Calculated properties

crystal; symmetry; system; method; result
C10H16BrN2S4Sb; P-1, No. 2; 121Sb Mössbauer spectrum; r2SCAN+rVV10; "Sb Mössbauer isomer shift with respect to InSb -5.64 mm/s; Sb Mössbauer quadrupole coupling constant e²qQ 7.89 mm/s; V_zz(Sb) -18.0 ×10²¹ V/m²; EFG asymmetry parameter η at the Sb site 0.11"
Y2IrAs; Amm2, No. 38; -; r2SCAN meta-GGA; ⟨ε_2^inter⟩ (800–2500 nm) 25
Rh3PtZn4; R-3m, No. 166; -; r2SCAN meta-GGA; compression modulus 198 GPa
CuBO2; I-42d; -; r2SCAN meta-GGA; "C11 337 GPa; C12 171 GPa; C13 174 GPa; C33 318 GPa; C44 75.2 GPa; C66 92.4 GPa"
YIrPO; P4/nmm, No. 129; -; r2SCAN meta-GGA; "luminous transmittance T_lum for a 10 nm thin film 49 %; width of the hyperbolic region 0.65 eV; ⟨ε_2^inter⟩ (800–2500 nm) 3.5"
ordered ScTiGe0.5Si0.5; P4mm, No. 99; -; r2SCAN meta-GGA; "normalized volume derivative of the magnetic moment, (V/M)(dM/dV) 0.84; hydrostatic bulk modulus 105 GPa"
SnVF4; C2/c, No. 15; -; r2SCAN+U; "V_zz(Sn) 6.91 ×10²¹ V/m²; EFG asymmetry parameter η at the Sn site 0.42; V_zz(V) -1.36 ×10²¹ V/m²; EFG asymmetry parameter η at the V site 0.41; absolute value of eQV_zz/h at the vanadium nucleus 1.71 MHz; highest-frequency V NQR line 0.360 MHz"
Ba2AlCrTe5; Cmc2_1, No. 36; -; r2SCAN+rVV10; "V_zz(Al) -1.32 ×10²¹ V/m²; EFG asymmetry parameter η at the Al site 0.42; absolute value of eQV_zz/h at the aluminum nucleus 4.67 MHz; highest-frequency Al NQR line 1.36 MHz; V_zz(Cr) -0.56 ×10²¹ V/m²; EFG asymmetry parameter η at the Cr site 0.95"
KLuP2O7; P2_1/c, No. 14; -; r2SCAN meta-GGA; "shear modulus μ 26.1 GPa; elastic modulus (E) 63.5 GPa; Poisson's ratio σ 0.22; volumetric mass density 3.85 g/cc; hydrostatic bulk modulus 35.3 GPa; elastic anisotropy index Aᵁ 2.3"
ScZrCoCu; F-43m; -; r2SCAN meta-GGA; electronic density of states at the Fermi level N(E_F) 0.59 per eV per atom
Ca4MgAg5; P4/mmm, No. 123; -; r2SCAN meta-GGA; ρ × λ (worst axis) 12.1 ×10⁻¹⁶ Ω m²
Ba3Nb2MoO9; P-3m1; -; r2SCAN+U; "plasma energy 2.33 eV; v_F,rms 4.34 ×10⁵ m/s; resistivity–mean free path product (ρλ) 41.6 ×10⁻¹⁶ Ω m²; ħω_p,min 2.02 eV; max. plasma freq. 2.47 eV; electrical resistivity times electron mean free path (ρ·λ) for transport along the best axis 38.2 ×10⁻¹⁶ Ω m²"
Na2Ba3PaS6; C2/m; -; r2SCAN+rVV10 shifted to the HSE06 gap; "refractive index at 589 nm for light polarized at 3° to a 2.17; n (E ∥ b, λ = 589 nm) 2.19; refractive index n for 589 nm light polarised almost normal to the a–b plane 2.23"
Ti2Pt3Si4; Cmce, No. 64; -; r2SCAN meta-GGA; "absorption cross section per unit volume of a small sphere in water from 400 to 700 nm 12 μm²/μm³; absorption cross section per unit volume of a small sphere in water from 700 to 1350 nm 3.9 μm²/μm³"
Sc2GaSn; P21/m; -; r2SCAN meta-GGA; "C44 74.2 GPa; C55 46.9 GPa; C66 38.6 GPa; C15 -19.8 GPa; C25 10.1 GPa; C35 1.0 GPa"
MnZn2Ga; I4/mmm, No. 139; -; r2SCAN meta-GGA; ρ × λ (worst axis) 10.0 ×10⁻¹⁶ Ω m²
CaNiP2O7; P-1, No. 2; -; r2SCAN+U shifted to the HSE06 gap; "refractive index n for 589 nm light polarised almost normal to the a–b plane 1.69; refractive index at 589 nm nearly normal to the bc plane 1.70; real part of the refractive index at 589 nm with the electric field 7° off the b axis 1.72"
HfTi2Mo; P4/mmm, No. 123; -; r2SCAN meta-GGA; "number of electrons in occupied 5d states per Hf atom 3.1; mean energy of the filled hafnium 5d states measured from the Fermi level -1.42 eV; number of electrons in occupied 3d states per Ti atom 2.9; mean energy of the filled titanium 3d states measured from the Fermi level -1.39 eV; number of electrons in occupied 4d states per Mo atom 5.5; mean energy of the filled molybdenum 4d states measured from the Fermi level -1.82 eV"
Rb2VTe2S; P-1; -; r2SCAN+rVV10; "number of electrons in occupied 5p states per Te atom 4.8; occupied Te 5p band center relative to the valence band maximum -1.54 eV; number of electrons in occupied 3p states per S atom 4.7; occupied S 3p band center relative to the valence band maximum -3.29 eV"
CeYCu2Si2; P-3m1, No. 164; -; r2SCAN meta-GGA; "V_zz(Y) -1.70 ×10²¹ V/m²; EFG asymmetry parameter η at the Y site 0.00; V_zz(Cu) 7.61 ×10²¹ V/m²; EFG asymmetry parameter η at the Cu site 0.00; absolute value of eQV_zz/h at the copper nucleus 40.5 MHz; highest-frequency Cu NQR line 20.2 MHz"
Ir3Pt; R-3m, No. 166; -; r2SCAN meta-GGA; "unscreened Drude ħω_p 8.29 eV; minimum unscreened plasma energy over polarizations 7.27 eV; localised surface plasmon Q factor (−ε_1/ε_2) for 633 nm light 0.82; solar absorptance α_s (opaque) 19 %; luminous transmittance T_lum for a 10 nm thin film 11 %; width of the hyperbolic region 0.00 eV"
TlCa2TaO6; R3, No. 146; -; r2SCAN meta-GGA; "shortest Ta–O bond length 1.94 Å; shortest Tl–O bond length 2.18 Å; shortest Ca–O bond length 2.29 Å"
TeOF2; P2_1, No. 4; -; r2SCAN+rVV10; "average Bader charge of Te 2.66 e; average Bader charge of O -1.19 e; average Bader charge of F -0.74 e"
MnNbTe5; P2_1/m, No. 11; -; r2SCAN+rVV10; "ρ × λ (worst axis) 109 ×10⁻¹⁶ Ω m²; current spin polarization 21 %"